Calculated properties

crystal, space group, system, functional, A(⁷Li) principal value (smallest in magnitude) [MHz], intermediate-magnitude principal component of the ⁷Li HFC tensor [MHz], largest-magnitude principal value of the ⁷Li hyperfine tensor [MHz]
Ga1 In1 O4 Zn1, #10, "Mg_Zn-Li_Zn complex, Ga and Zn ordered in rows, charge 0, spin 1/2, about C1 symmetry, nucleus: Li with 4 O at 1.94 to 2.03 Å, part of the defect, 2.03 Å from the atom with the most spin", DFT-HSE06, 2.12, -4.97, -5.96